crystal & symmetry & case & method & computed gap between filled and empty levels [eV] \\
\hline
rock-salt InN & #225 & N-site S (SN), 1 in every 16 substituted & optB88-vdW & 0.000 \\